Simulation summary

| crystal | symmetry | system | method | remark | result |
|---|---|---|---|---|---|
| Ti3Cu5 | P4/mmm | - | EAM (force field) | doubtful: it relaxed to a cell whose proportions differ from the given one's by over 8% | elastic stiffness coefficient c44 79.92 GPa; isotropic Poisson ratio (VRH) 0.371 |
| ScPtCo2 | P4/mmm | - | SevenNet-0 (machine-learned potential) | doubtful: it relaxed to a cell whose proportions differ from the given one's by over 8% | elastic stiffness coefficient c44 47.86 GPa; isotropic Poisson ratio (VRH) 0.399 |
| NbTi3P2 | I4mm | - | r2SCAN | - | elastic stiffness coefficient c44 93.75 GPa; isotropic Poisson ratio (VRH) 0.269; speed of sound (longitudinal, polycrystalline) 7.357 km/s; polycrystalline transverse sound velocity 4.138 km/s; Debye temperature Θ_D from the average sound velocity 557.5 K |
| ordered RbZn0.5Cd0.5As | P-4m2 | - | PET-OMat-S (machine-learned potential) | - | elastic stiffness coefficient c44 8.27 GPa; isotropic Poisson ratio (VRH) 0.261; speed of sound (longitudinal, polycrystalline) 2.753 km/s; polycrystalline transverse sound velocity 1.565 km/s; Debye temperature Θ_D from the average sound velocity 168.2 K |
| FeRuPd2 | P3m1 | - | SevenNet-l3i5 (machine-learned potential) | - | elastic stiffness coefficient c44 26.38 GPa; isotropic Poisson ratio (VRH) 0.417; speed of sound (longitudinal, polycrystalline) 4.462 km/s; polycrystalline transverse sound velocity 1.682 km/s; Debye temperature Θ_D from the average sound velocity 231.3 K |
| SrCoSb | P6_3/mmc | on the lattice of SrPdSb | SevenNet-0 (machine-learned potential) | - | elastic stiffness coefficient c44 18.65 GPa; isotropic Poisson ratio (VRH) 0.270; speed of sound (longitudinal, polycrystalline) 3.286 km/s; polycrystalline transverse sound velocity 1.844 km/s; Debye temperature Θ_D from the average sound velocity 201.9 K |
| HfWSe4 | P-3m1 | - | rVV10 | - | elastic stiffness coefficient c44 15.69 GPa; isotropic Poisson ratio (VRH) 0.228 |
| Lu3CoO | R-3c | - | PET-OMat-S (machine-learned potential) | - | elastic stiffness coefficient c44 65.21 GPa; isotropic Poisson ratio (VRH) 0.240; speed of sound (longitudinal, polycrystalline) 3.966 km/s; polycrystalline transverse sound velocity 2.320 km/s; Debye temperature Θ_D from the average sound velocity 288.9 K |
| Cu3TaS3Te | R3m | - | MACE-MPA-0 (machine-learned potential) | - | elastic stiffness coefficient c44 25.43 GPa; isotropic Poisson ratio (VRH) 0.220; speed of sound (longitudinal, polycrystalline) 3.377 km/s; polycrystalline transverse sound velocity 2.022 km/s; Debye temperature Θ_D from the average sound velocity 234.7 K |
| Zn2SbTi3O8 | R-3m | - | PET-OMat-S (machine-learned potential) | - | elastic stiffness coefficient c44 57.72 GPa; isotropic Poisson ratio (VRH) 0.308; speed of sound (longitudinal, polycrystalline) 6.277 km/s; polycrystalline transverse sound velocity 3.309 km/s; Debye temperature Θ_D from the average sound velocity 481.5 K |
| NiCuAl2 | P4/mmm | - | PET-OMat-S (machine-learned potential) | - | elastic stiffness coefficient c44 100.3 GPa; isotropic Poisson ratio (VRH) 0.321; speed of sound (longitudinal, polycrystalline) 6.030 km/s; polycrystalline transverse sound velocity 3.098 km/s; Debye temperature Θ_D from the average sound velocity 444.1 K |
| YFe2CoC | P4/mmm | - | SevenNet-l3i5 (machine-learned potential) | doubtful: the cell is unstable against strain in DFT | elastic stiffness coefficient c44 46.33 GPa; isotropic Poisson ratio (VRH) 0.367; speed of sound (longitudinal, polycrystalline) 6.576 km/s; polycrystalline transverse sound velocity 3.010 km/s; Debye temperature Θ_D from the average sound velocity 440.3 K |
| Hf5Ga2C3 | R-3m | - | MACE-MPA-0 (machine-learned potential) | - | elastic stiffness coefficient c44 97.27 GPa; isotropic Poisson ratio (VRH) 0.227; speed of sound (longitudinal, polycrystalline) 4.859 km/s; polycrystalline transverse sound velocity 2.886 km/s; Debye temperature Θ_D from the average sound velocity 380.7 K |
| CaCdPH | R-3m | on the lattice of CaZnPH | MACE-MPA-0+D3(BJ) (machine-learned potential) | - | elastic stiffness coefficient c44 54.78 GPa; isotropic Poisson ratio (VRH) 0.279; speed of sound (longitudinal, polycrystalline) 5.467 km/s; polycrystalline transverse sound velocity 3.026 km/s; Debye temperature Θ_D from the average sound velocity 396.8 K |
| Zr3Si5C8 | P3m1 | - | PET-OMat-S (machine-learned potential) | - | elastic stiffness coefficient c44 25.91 GPa; isotropic Poisson ratio (VRH) 0.338; speed of sound (longitudinal, polycrystalline) 7.685 km/s; polycrystalline transverse sound velocity 3.800 km/s; Debye temperature Θ_D from the average sound velocity 543.5 K |
| Pd9NiAg2 | P4/mmm | - | PET-OMat-S (machine-learned potential) | - | elastic stiffness coefficient c44 72.64 GPa; isotropic Poisson ratio (VRH) 0.365; speed of sound (longitudinal, polycrystalline) 4.356 km/s; polycrystalline transverse sound velocity 2.008 km/s; Debye temperature Θ_D from the average sound velocity 271.1 K |
| AgNaIn2S4 | I-42m | - | PET-OMat-S (machine-learned potential) | - | elastic stiffness coefficient c44 17.77 GPa; isotropic Poisson ratio (VRH) 0.349; speed of sound (longitudinal, polycrystalline) 4.011 km/s; polycrystalline transverse sound velocity 1.932 km/s; Debye temperature Θ_D from the average sound velocity 217.8 K |
| In2Ni3As | R-3m | - | PET-OMat-S (machine-learned potential) | - | elastic stiffness coefficient c44 12.77 GPa; isotropic Poisson ratio (VRH) 0.423; speed of sound (longitudinal, polycrystalline) 3.961 km/s; polycrystalline transverse sound velocity 1.448 km/s; Debye temperature Θ_D from the average sound velocity 197.8 K |
| Ti3Co3Si2Ge | P-6 | - | MACE-MPA-0 (machine-learned potential) | - | elastic stiffness coefficient c44 117.0 GPa; isotropic Poisson ratio (VRH) 0.322; speed of sound (longitudinal, polycrystalline) 6.765 km/s; polycrystalline transverse sound velocity 3.464 km/s; Debye temperature Θ_D from the average sound velocity 488.5 K |
| IrCuZnGa | I-4m2 | - | PET-OMat-S (machine-learned potential) | - | elastic stiffness coefficient c44 66.23 GPa; isotropic Poisson ratio (VRH) 0.354; speed of sound (longitudinal, polycrystalline) 4.448 km/s; polycrystalline transverse sound velocity 2.114 km/s; Debye temperature Θ_D from the average sound velocity 295.6 K |
| Mg2CoSn | P6_3/mmc | - | PET-OMat-S (machine-learned potential) | - | elastic stiffness coefficient c44 40.48 GPa; isotropic Poisson ratio (VRH) 0.282; speed of sound (longitudinal, polycrystalline) 4.866 km/s; polycrystalline transverse sound velocity 2.682 km/s; Debye temperature Θ_D from the average sound velocity 337.1 K |
| KHF2 | P6_3/mmc | - | PBEsol | - | elastic stiffness coefficient c44 2.89 GPa; speed of sound (longitudinal, polycrystalline) 3.986 km/s |
| NiWAs2 | P6_3/mmc | - | PET-OMat-S (machine-learned potential) | - | elastic stiffness coefficient c44 93.26 GPa; isotropic Poisson ratio (VRH) 0.300; speed of sound (longitudinal, polycrystalline) 4.906 km/s; polycrystalline transverse sound velocity 2.620 km/s; Debye temperature Θ_D from the average sound velocity 348.9 K |
| Ni2Co4Al3 | P-3m1 | - | EAM (force field) | - | elastic stiffness coefficient c44 41.25 GPa; isotropic Poisson ratio (VRH) 0.357; speed of sound (longitudinal, polycrystalline) 5.705 km/s; polycrystalline transverse sound velocity 2.692 km/s; Debye temperature Θ_D from the average sound velocity 389.9 K |
| HgZn5Te6 | P3m1 | - | SevenNet-l3i5 (machine-learned potential) | - | elastic stiffness coefficient c44 15.14 GPa; isotropic Poisson ratio (VRH) 0.318; speed of sound (longitudinal, polycrystalline) 3.355 km/s; polycrystalline transverse sound velocity 1.733 km/s; Debye temperature Θ_D from the average sound velocity 184.4 K |
| La2SnBr2 | P-3m1 | - | vdW-DF-C09 | - | elastic stiffness coefficient c44 29.26 GPa; isotropic Poisson ratio (VRH) 0.311 |
| KLiTlP | R3m | - | PET-OMAD-S (machine-learned potential) | - | elastic stiffness coefficient c44 9.73 GPa; isotropic Poisson ratio (VRH) 0.280; speed of sound (longitudinal, polycrystalline) 2.927 km/s; polycrystalline transverse sound velocity 1.617 km/s; Debye temperature Θ_D from the average sound velocity 181.4 K |
| Ti2Zr2O | P4/mmm | on the lattice of Hf2Zr2O | SevenNet-0 (machine-learned potential) | - | elastic stiffness coefficient c44 33.64 GPa; isotropic Poisson ratio (VRH) 0.321; speed of sound (longitudinal, polycrystalline) 4.407 km/s; polycrystalline transverse sound velocity 2.265 km/s; Debye temperature Θ_D from the average sound velocity 286.0 K |
| KLi2IrH6 | P-3m1 | - | SevenNet-0 (machine-learned potential) | - | elastic stiffness coefficient c44 2.62 GPa; isotropic Poisson ratio (VRH) 0.308 |
| In6P3AsSb2 | P3m1 | - | r2SCAN | - | elastic stiffness coefficient c44 24.11 GPa; isotropic Poisson ratio (VRH) 0.291; empirically estimated Vickers hardness 4.091 GPa; speed of sound (longitudinal, polycrystalline) 4.197 km/s; polycrystalline transverse sound velocity 2.280 km/s; Debye temperature Θ_D from the average sound velocity 245.9 K |
| Ba4RhAg3 | R-3m | - | PET-MAD-S 1.6 (machine-learned potential) | - | elastic stiffness coefficient c44 15.15 GPa; isotropic Poisson ratio (VRH) 0.354; speed of sound (longitudinal, polycrystalline) 2.716 km/s; polycrystalline transverse sound velocity 1.292 km/s; Debye temperature Θ_D from the average sound velocity 137.2 K |
| Al7AsSb6 | I-4m2 | - | PET-OMat-S (machine-learned potential) | - | elastic stiffness coefficient c44 37.48 GPa; isotropic Poisson ratio (VRH) 0.260; empirically estimated Vickers hardness 4.382 GPa; speed of sound (longitudinal, polycrystalline) 4.706 km/s; polycrystalline transverse sound velocity 2.681 km/s; Debye temperature Θ_D from the average sound velocity 288.1 K |